Calculated properties

amorphous 2:3:1 indium-gallium-zinc oxide, Ga atom (with a share of the trapped electrons; neighbours O at 1.88, 1.89, 2.12 and 2.14 Å; nearest metal In at 2.71 Å; 1.95 Å from the defect) at an O vacancy (charge 0; the missing O was bonded to 2 In and 2 Ga; nearest metals In at 1.9 Å, Ga at 1.9 Å, Ga at 2.4 Å, In at 2.4 Å and In at 3.6 Å)
functional: DFT (r2SCAN)
remark: not checked against measurements; a learned potential made the glass; with the core hole its sign may differ
initial-state Ga 1s binding-energy shift (relative to its element's mean in the defect-free film): 0.40 eV
initial-state Ga 1s binding-energy shift (relative to the same atom without the defect): 0.15 eV

reaction of the F⁻ anion with Si(OH)2F–OSiH3 (model compound for SiO2) that cleaves the Si–O linkage in water, cluster-continuum, 1 added explicit waters, etchant at 1 M, addition–elimination via an adduct
functional: PBE0-D3(BJ)/SMD//B3LYP-D4
remark: this method missed its lab check; with so few waters the separated reactants lie too high, so the etchant seems too reactive
Gibbs energy of the reactant complex relative to the separated reactants (25 °C): -29.7 kJ/mol
Gibbs energy of the first transition state relative to the separated reactants (Si-F forms, 25 °C): -4.5 kJ/mol
Gibbs energy of the intermediate relative to the separated reactants (adduct, 25 °C): -33.7 kJ/mol
Gibbs energy of the second transition state relative to the separated reactants (Si-O breaks and H transfer, 25 °C): 22.4 kJ/mol
Gibbs energy of the product complex relative to the separated reactants (25 °C): -24.4 kJ/mol

near-interface Cu_Ga in an a-SiO2/a-InGaZnO4 stack, d_int = 2.8 Å (in a-InGaZnO4, from interface #1)
functional: TASK
remark: one site in one model; the glass itself may hold the carrier; involves a charge at which the stack's own anions bond to each other
transition level above valence band of amorphous InGaZnO4 (+2/+1): 0.04 eV

thermal ALD of Cu on Cu(111) from Cu(acac)2, then chd, doses: 10 Pa for 2 s then 100 Pa for 10 s, with 5 s purges, acac: acetylacetonate, chd: 1,3-cyclohexadiene
functional: a mean-field microkinetic model on rev-vdW-DF2 (worse than guessing on published processes)
remark: this model missed its lab check; the precursor already loosens a ligand as it lands; the model has no sink for the precursor's carbon, so any that stays limits growth; no sign that the precursor is stable; the precursor may go on decomposing, so the real window may end far lower; the window has gaps
highest temperature of the ALD window (scanned from 50 to 400 °C): 375 °C

HfN (Fm-3m), freestanding 1.35-nm-thick (100)-oriented thin film, conduction along [001] at 300 K, 6 atomic planes thick
functional: RPBE on rescaled r²SCAN geometries
remark: not checked against measurements
ballistic conductance per width (Fermi level shifted by -0.2 eV): 14.7 G₀/nm
ballistic conductance per width (Fermi level shifted by -0.1 eV): 14.6 G₀/nm
ballistic conductance per width (Fermi level shifted by +0.1 eV): 14.5 G₀/nm
ballistic conductance per width (Fermi level shifted by +0.2 eV): 14.7 G₀/nm

bare Mo(110), band of the rock of CH3 bonded to three Mo (mixed with the symmetric Mo-C stretch of CH3 bonded to three Mo; the lower in wavenumber of 2 such; one mode per cell) at the reacting site before the step Me* → CH2* + H* (earlier: Me is adsorbed alone), 1.1 nm² cell
functional: DFT (PBEsol)
remark: such values missed their lab check in r2SCAN+rVV10
harmonic wavenumber: 460 cm-1

an extra F atom in amorphous Ru80P20, mean over cells, without zero-point energy
functional: RPBE on rescaled r²SCAN geometries
remark: not checked against measurements; a most stable site has a host atom moved to another place, and a lower one may have been missed; leaves out a cell with no converged saddle; for H in metallic glasses such barriers are mostly above the measured ones; a learned potential made the glass
activation energy of diffusion: 1.86 eV

anatase TiO2 supercell of 16 formula units with 1 Ti replaced by In and 1 H added interstitially, most stable of the configurations tested, unstressed
functional: DFT (PBEsol)
remark: the same calculation in r2SCAN+rVV10 missed its lab check; the rutile cell can't hold a distortion that may lower it; these methods wrongly put other TiO2 phases below rutile
energy relative to the rutile phase: -36.3 meV per formula unit